With DFT-r2SCAN, we obtain for the Σ5 (210)[001] symmetric tilt coincidence-site-lattice boundary in CsCl-type NiAl with Si occupying the Ni site (1 solute atom per 0.73 nm²) (remark: not checked against measurements) a segregation energy from a substitutional site in bulk NiAl (negative if bound) (most stable site) of -1.37 eV.